r²SCAN gives Pd3Bi2Sb (Cmcm) a DOS at the Fermi level (SOC included) of 0.47 per eV per atom.
r²SCAN gives orthorhombic Pt3CoSc4 (Pmmm) a DOS at the Fermi level (SOC included) of 0.30 per eV per atom and a cohesion energy calculated with SO coupling of 5.58 eV per atom.
r2SCAN+rVV10 gives monoclinic ZnFeSb6 (C2/m) a DOS at the Fermi level (SOC included) of 0.48 per eV per atom.
r2SCAN+rVV10 predicts that monoclinic Bi5Zn2Ca5 (C2/m) has a DOS at the Fermi level (SOC included) of 0.40 per eV per atom.